Calculated properties

r²SCAN+U gives Ba₂PdMoO₆ (space group Fm3̄m, No. 225) a magnetization M of 0.00 μ_B/atom.